Calculations on the neutral lithium self-interstitial in NbTaLi₂O₆ (space group R3) (pure-element reservoirs, 40-atom supercell) with PET-OMat-S (machine-learned potential) yield a defect formation enthalpy ΔH_f of -1.32 eV.
With PBE, we obtain for a neutral nickel-on-ruthenium antisite defect in Al₂AgNiRu (space group I4mm) (pure-element reservoirs, 25-atom supercell) a defect formation enthalpy ΔH_f of -0.41 eV.
Calculations on a neutral vacancy on the silicon sublattice in WSiC₂ (space group R3m) (pure-element reservoirs, 28-atom supercell) with PBE (remark: doubtful: it includes the strain energy of another functional's geometry) yield a defect formation enthalpy ΔH_f of 3.38 eV.
With r2SCAN+D3(BJ), we obtain for a neutral germanium-on-silicon antisite defect in ordered Ge₁.₅Si₁.₅N₄ (space group P6̄) (pure-element reservoirs, 28-atom supercell) (remark: doubtful: it includes the strain energy of another functional's geometry) a defect formation enthalpy ΔH_f of 2.55 eV.
Calculations on a neutral silicon-on-lithium antisite defect (11-fold site) in Li₂Si (space group R3̄m) (silicon-rich, 24 atoms/cell) with MS2 (remark: doubtful: it includes the strain energy of another functional's geometry) yield a defect formation enthalpy ΔH_f of 1.21 eV.
Calculations on a neutral selenium-on-tellurium antisite defect in CdHgSeTe (space group R3m) (pure-element reservoirs, 28-atom supercell) with PET-OMAD-S (machine-learned potential) yield a defect formation enthalpy ΔH_f of -0.25 eV.
Calculations on a neutral tungsten-on-molybdenum antisite defect in ordered W₀.₅Mo₀.₅Si₂ (space group Cmmm) (pure-element reservoirs, 36-atom supercell) with r2SCAN (remark: doubtful: it includes the strain energy of another functional's geometry) yield a defect formation enthalpy ΔH_f of 0.49 eV.
Calculations on a neutral vacancy on the arsenic sublattice (site 3 of 3) in ordered InAs₀.₆Sb₀.₄ (space group Cm) (pure-element reservoirs, 30-atom supercell) with MACE-MPA-0+D3(BJ) (machine-learned potential) yield a defect formation enthalpy ΔH_f of 1.54 eV.
Calculations on the neutral vacancy in Si (space group Ia3̄) (pure-element reservoirs, 32-atom supercell) with GFN1-xTB (tight binding) yield a defect formation enthalpy ΔH_f of 1.33 eV. In experiments on Si (Fd-3m), the vacancy formation energy is 4 eV (high-purity bulk, annealed in hydrogen).
With PBE, we obtain for a neutral vacancy on the phosphorus sublattice in GaP (space group R3̄m) (gallium-rich, 28 atoms/cell) a defect formation enthalpy ΔH_f of 1.89 eV.
Calculations on a neutral W interstitial in WMo3Se4Te4 (space group P3m1) (36-atom cell, from the pure elements) with rVV10 yield a defect formation enthalpy ΔH_f of 3.47 eV.
With PBE, we obtain for a neutral vacancy on the silicon sublattice (next to 4 Si) in ordered Ge₀.₂₅Si₀.₇₅ (space group P3m1) (silicon-rich, 72 atoms/cell) (remark: doubtful: it includes the strain energy of another functional's geometry) a defect formation enthalpy ΔH_f of 2.15 eV.
With MACE-MPA-0 (machine-learned potential), we obtain for a neutral N interstitial in ZrN (space group P63/mmc) (36-atom cell, Zr-rich) a defect formation enthalpy ΔH_f of 6.16 eV.
Calculations on the neutral vacancy in Nb (space group Im3̄m) (pure-element reservoirs, 32-atom supercell) with PET-MAD-S 1.6 (machine-learned potential) yield a defect formation enthalpy ΔH_f of 2.63 eV. When Nb (bcc, Im-3m) is measured, the vacancy formation energy is 2.6 eV (positron annihilation).
With PET-OMAD-S (machine-learned potential), we obtain for a neutral molybdenum-on-titanium antisite defect in MoTiN₂ (space group Pmm2) (pure-element reservoirs, 32-atom supercell) a defect formation enthalpy ΔH_f of 2.40 eV.
Calculations on the neutral hydrogen interstitial in Ga₃Mg (space group P6₃/mmc) (magnesium-rich, 24 atoms/cell) with r2SCAN (remark: doubtful) yield a defect formation enthalpy ΔH_f of 0.58 eV.
Calculations on a neutral gallium-on-aluminum antisite defect (site 1 of 2) in ordered Ga₀.₄Al₀.₆P (space group Imm2) (pure-element reservoirs, 30-atom supercell) with SCAN (remark: doubtful: it includes the strain energy of another functional's geometry) yield a defect formation enthalpy ΔH_f of 0.62 eV.
With PBE, we obtain for a neutral vacancy on the iridium sublattice in Zn₁₁Ir₂ (space group I4̄3m) (iridium-rich, 26 atoms/cell) (remark: doubtful: it includes the strain energy of another functional's geometry) a defect formation enthalpy ΔH_f of 2.03 eV.
Calculations on a neutral Si vacancy (site 5 of 8) in Ge3Si4 (space group Cm) (42-atom cell, Si-rich) with MACE-MPA-0 (machine-learned potential) yield a defect formation enthalpy ΔH_f of 2.77 eV.
With AM05, we obtain for a neutral In vacancy (next to 1 N) in In6NP5 (space group P2) (24-atom cell, from the pure elements) (remark: doubtful: it includes the strain energy of another functional's geometry) a defect formation enthalpy ΔH_f of 4.18 eV.
With PBE+D3(BJ), we obtain for a neutral vacancy on the tellurium sublattice in ZrTe₂ (space group P3̄m1) (-0.75% biaxial (0001) strain, 27-atom supercell, Zr-rich conditions) a defect formation enthalpy ΔH_f of 1.54 eV.
With SevenNet-0 (machine-learned potential), we obtain for a neutral vacancy on the nitrogen sublattice (site 1 of 2) in WHfN (space group P31m) (pure-element reservoirs, 27-atom supercell) a defect formation enthalpy ΔH_f of 2.22 eV.
Calculations on a neutral Ir-on-Al antisite in B2 IrAl (space group Pm-3m) (32-atom cell, Al-rich) with PET-MAD-S 1.6 (machine-learned potential) yield a defect formation enthalpy ΔH_f of 5.63 eV.
With PBE+D3(BJ), we obtain for a neutral Hg-on-Se antisite in Hg2SSe (space group P3m1) (under -3% of biaxial strain in the (0001) plane, 36-atom cell, from the pure elements) (remark: doubtful: it includes the strain energy of another functional's geometry) a defect formation enthalpy ΔH_f of 1.58 eV.